Computed values

With LAK on r2SCAN geometries, we obtain for an O atom (bonded to 2 In and 1 Ga; to 3 In and 1 Ga without the defect; 1.84 Å from the defect) at interstitial H (charge -1; as a hydroxyl; nearest metals In at 2.5 Å, Zn at 2.6 Å, In at 2.6 Å, Ga at 2.8 Å and Zn at 2.8 Å) in amorphous InGaZnO4 (cooled at 3 K/ps) (remark: such values missed their lab check; a learned potential made the glass; it may ionize in a larger cell; metals trap two of the electrons, and in HSE06 such forms are almost never as stable as charge +1) a ¹⁷O quadrupole coupling constant (C_Q) of 2.73 MHz.